First-principles data

formula  space group  system  functional  remark  result  measured
MgZnTe2  Pmn21  -  PBE  -  V/N 31.9 Å³ per atom  -
Sc<sub>2</sub>V<sub>2</sub>PtCu  P4/mmm  -  BLYP  -  near-Fermi-level density of states (DOS, window half-width ≈ 0.2 eV) 0.947 states/eV per atom  -
ScB3N4  Pmm2  -  rev-vdW-DF2  -  ρ<sub>calc</sub> 2.609 g/cm^3; mean nearest-neighbour distance 1.523 angstrom; unit-cell parameter a 2.663 angstrom; b 6.241 angstrom; length of lattice vector c 5.110 angstrom; average distance from the Sc site to its 3 nearest neighbors 1.850 angstrom  -
delafossite-type CuTaN<sub>2</sub>  -  -  GLLB-SC  -  m<sub>h</sub>* (harmonic average over directions) 0.425 m0  -
Cs<sub>3</sub>As  Fm-3m  under an applied pressure of 2 GPa  HSE06  -  computed min. direct gap 1.843 eV  -
TiTaMo6  P4/mmm  -  PBEsol  -  near-Fermi-level density of states (DOS, window half-width ≈ 0.2 eV) 0.580 states/eV per atom  -
MgCu<sub>2</sub>HfTe<sub>4</sub>  I-4  -  PET-MAD-S 1.6 (machine-learned potential)  -  lowest zone-centre optic mode frequency (negative when imaginary) 44.78 1/cm  -
B2 NiZn  -  -  PBE  -  ρ<sub>calc</sub> 8.548 g/cm^3; mean nearest-neighbour distance 2.502 angstrom; unit-cell parameter a 2.889 angstrom; average distance from the Zn site to its 8 nearest neighbors 2.502 angstrom  a = 2.914 Å (β, CsCl type, high-temperature phase, above 890°)
Ba3LuV2O9  P63/mmc  -  PBE+U  -  V/N 14.1 Å³ per atom  -
ordered In<sub>0.5</sub>Ga<sub>0.5</sub>Se<sub>0.75</sub>Te<sub>0.25</sub>  -  sheet  r2SCAN  doubtful  ionization potential (IP) 5.48 eV  -
BaSrNbZrO<sub>6</sub>  Pmmm  -  r2SCAN  -  near-Fermi-level density of states (DOS, window half-width ≈ 0.2 eV) 0.258 states/eV per atom  -
Fe<sub>4</sub>Co<sub>3</sub>Ni  Cmmm  under uniaxial strain of -1.5% in the [010] direction  PBEsol  -  net spin moment 2.14 μB/atom  -